Calculated properties

Calculations on Ag on Zn's site in Cu2ZnSiTe2Se2 (C2) with the study of a defect (r2SCAN, against HSE06's band edges) yield a defect's formation energy in mid-gap, under the growth that favours it of -0.14 eV.

With r2SCAN+rVV10, we obtain for Cu2CdGeTe3S (Cm) a formation energy of -0.26 eV/atom.

With r2SCAN meta-GGA, we obtain for Ca2Pt3Sn5 (Pnma, orthorhombic) a volume of 22.0 Å³/atom.

With HSE06 hybrid DFT, we obtain for AgCuCdSiTe4 (I-4, tetragonal) a calculated band gap of 1.48 eV.

Calculations on Sr3PrMg8(PO4)8 (P3, trigonal) with PBE0 (remark: 4f levels left out) yield a calculated band gap of 1.65 eV.

Calculations on Ni2TiIn (Fm-3m, cubic) with DFT (PBEsol) yield a mean energy of a set of vacancies of 0.89 eV.

With DFT (PBEsol), we obtain for Sc4HfN5 (Immm, orthorhombic) a shear modulus of 178 GPa and a Young's modulus of 423 GPa.

Calculations on LaPt2Zn4 (P42/mnm) with RPBE yield an adsorption energy of H by RPBE of -0.16 eV.

With r2SCAN meta-GGA, we obtain for Be(i) in La3Ni4P4O2 (I4/mmm, tetragonal) (remark: with the framework broken) a binding energy of one added Be atom of -1.49 eV.

With r2SCAN meta-GGA, we obtain for Mo2Co3Si Laves phase a formation energy of -0.18 eV/atom.

With r2SCAN+rVV10, we obtain for Sn4SeS3 (Pm, monoclinic) a density of 5.34 g/cm³, an energy above competing phases of 4 meV/atom and a cohesive energy of 3.73 eV/atom.

Calculations on GaGeO3 (P-31m, trigonal) with QSGW with the vertex yield a band gap by QSGW with the vertex of 5.57 eV and a least direct gap by QSGW with the vertex of 5.65 eV.

With r2SCAN+rVV10, we obtain for BaSn2S3 (P21/m, monoclinic) a shear modulus of 22 GPa and a Young's modulus of 54 GPa.

Calculations on a neutral O vacancy in Mg3V2O8 (Cmce) with r2SCAN with the RPA's correction yield an energy of a vacancy of the most electronegative element with the RPA's correction of 5.19 eV.

With r2SCAN meta-GGA, we obtain for YAl3C3 (P63/mmc) a shear modulus of 146 GPa and a Young's modulus of 340 GPa.

Calculations on NaGdO2 (I41/amd, tetragonal) with r2SCAN (on a learned potential's structures, which DFT didn't relax again where its forces were small, with any size correction from that potential's own relaxations) yield a migration barrier for O by vacancies along the easiest path of 0.63 eV.

With r2SCAN+D4, we obtain for Po2TeSe6 (C2/m, monoclinic) a shear modulus of 14 GPa and a Young's modulus of 35 GPa.

Calculations on MgHgZn2Se4 (I-42m) with HSE06 hybrid DFT yield a complexity factor of the holes in HSE06 of 0.9, a hole mass in HSE06, in the lightest direction of 0.68 mₑ, a hole mass in HSE06, in the heaviest direction of 0.89 mₑ, a least vertical distance from the holes' band to the next, near its edge, in HSE06 of 0.06 eV, an assured complexity factor of the holes in HSE06 of 0.9 and an assured density-of-states mass of the holes in HSE06 of 0.68 mₑ.

With r2SCAN meta-GGA, we obtain for V(Ag)⁰ in AgSbTe (Pnma, orthorhombic) (Ag-rich regime) a formation energy of 0.23 eV.

Calculations on the (104) surface of Ba3YMg4 (P4/mmm) with r2SCAN meta-GGA yield a work function of 2.82 eV.

In experiments on Al0.5In0.5N (alloy, wurtzite, P63mc), the optical gap is 2.56 eV (film, sputtered on sapphire, degenerate n-type 10^20-10^21 cm-3, Burstein-Moss shifted). With DD-RSH-CAM, we obtain for InAlN2 (Pna21, orthorhombic) a calculated band gap by DD-RSH-CAM of 3.24 eV.

Calculations on Y2TcAl3 (P63/mmc, hexagonal) with r2SCAN meta-GGA yield a bulk modulus of 101 GPa.

With revTPSS, we obtain for Mg5Rh2 (P63/mmc, hexagonal) a net magnetic moment of 0.00 μB/atom.

With HSE06 hybrid DFT, we obtain for Pb4TeBr6 (Cm, monoclinic) a calculated band gap of 2.32 eV.